Calculated properties

| Compound | Case | Method | Remark | Result |
|---|---|---|---|---|
| KNb0.25Sb0.75O3/NaTaO3 on NaTaO3(001) | - | a dielectric-dependent hybrid + SOC | - | valence band step from NaTaO₃ to KNb₀.₂₅Sb₀.₇₅O₃ -0.281 eV; theoretical band gap of KNb₀.₂₅Sb₀.₇₅O₃ 3.793 eV; theoretical band gap of NaTaO₃ 4.481 eV |
| CuBr (110) on top of InGaAs₂ (112) [zincblende (110)] | - | r2SCAN+rVV10 with dielectric-dependent hybrid r2SCAN band edges | not checked against measurements | valence band step from InGaAs₂ to CuBr -0.79 eV; conduction band step from InGaAs₂ to CuBr 1.30 eV |
| LaScO₃ (100) on top of CuInS₂ (110) | - | r2SCAN+rVV10 with HSE06 band edges | - | valence band step from CuInS₂ to LaScO₃ -1.89 eV; conduction band step from CuInS₂ to LaScO₃ 2.76 eV |
| tetragonal MoO₂ (100)/SrSb₂O₆ (101̄1) | - | r2SCAN+rVV10 | - | shortest film–substrate distance 1.79 Å; interface dipole barrier 1.03 eV |
| ZrTeS homobilayer | - | r2SCAN+rVV10 | - | normal traction–separation stiffness 52.9 GPa/nm; shear stiffness Ks 15.6 GPa/nm; vertical separation Δz from the lower layer's top atom to the upper layer's bottom atom 3.198 Å |
| phosphorus replacing silicon at the interface between TiSi(111) and Si(001) | 1.12 × 10¹⁴ atoms per square centimeter | DFT-HSE06 | the reference site may not be converged; an idealized interface; the same calculation in r2SCAN failed its lab check | interfacial segregation energy (Si bulk reference) -1.27 eV; energy of segregation to the interface from within TiSi -0.36 eV; partition energy ΔE_part (TiSi − Si) -0.91 eV |
| I-42d CuAlSe2(110) on P4/nmm SnO(001) | - | r2SCAN+rVV10 with HSE06 band edges | - | valence band step from SnO to CuAlSe₂ -0.62 eV; conduction band step from SnO to CuAlSe₂ 1.45 eV |
| TaB₂ (101̄1)/GaP (110) | - | r2SCAN+rVV10 | - | shortest film–substrate distance 1.95 Å; interface dipole barrier 0.01 eV |
| ErPt₃–Ga₂AsP (110) interface | - | r2SCAN with HSE06 band edges | this method failed its lab check; 4f levels left out | Schottky barrier Φn 1.35 eV; Schottky barrier Φp 0.46 eV |
| Cu₃Au (111)/MoSi₂ (001) (molybdenum disilicide type) interface | - | r2SCAN+rVV10 | - | W_sep 3.09 J m-2; adhesion energy Wad (capped at twice the metal's surface energy) 3.09 J m-2; Young's contact angle 26 deg; interface distance d_int 1.79 Å |
| Mo(110) on Nb2O5(110) (B-type pentoxide structure) | - | r2SCAN+rVV10 | this method failed a lab check: a work of adhesion's change between two substrates | W_sep 1.87 J m-2; adhesion energy Wad (capped at twice the metal's surface energy) 1.87 J m-2; Young's contact angle 117 deg |
| trigonal SiO₂ (101̄0)/MoN (112̄0) | - | r2SCAN+rVV10 | an idealized interface; this method failed its lab check | inverse interfacial capacitance density in the static limit -1.0 m²/F; additional equivalent oxide thickness (EOT) including ionic relaxation -0.3 Å |
| 2D heterostructure MoSi₂N₄/MoTe₂ | - | r2SCAN+rVV10 with HSE06 band edges | - | conduction band step from MoTe₂ to MoSi₂N₄ 0.075 eV |
| Ru(0001) on HfO2(111) (baddeleyite structure) | - | r2SCAN+rVV10 with HSE06 band edges | - | Schottky barrier Φn 2.09 eV |
| Rh(111) on RhSi(001) (FeSi structure) | - | r2SCAN+rVV10 | this method failed its lab check | W_sep 4.32 J m-2; adhesion energy Wad (capped at twice the metal's surface energy) 4.32 J m-2; Young's contact angle 52 deg |
| interface of Pb₀.₅Sr₀.₅HfO₃ with PbSnO₃ grown on Sr₀.₅Ca₀.₅Hf₀.₇₅Sn₀.₂₅O₃(001) | - | a dielectric-dependent hybrid + SOC | this method failed a lab check: barrier for electrons | conduction band step from Pb0.5Sr0.5HfO3 to PbSnO3 -1.399 eV |